Q: What does r2SCAN+rVV10 give for EtSH adsorbed on α-cristobalite SiO2(101) with 4.9 Si-CH3 per nm² (coverage 0.61 per nm², intact)?
A: The shortest nonbonded distance from adsorbate H to surface O is 2.38 Å.

Q: What does r2SCAN+rVV10 give for CHF₃ adsorbed on the hydroxylated α-Al₂O₃ (0001) surface (15.3 bridging OH nm⁻²) (adsorbed without dissociation, 0.73/nm²)?
A: The shortest nonbonded distance from adsorbate H to surface O is 2.23 Å, the largest change in C-F bond length on adsorption is 0.015 Å and the largest change in C-H bond length on adsorption is -0.003 Å.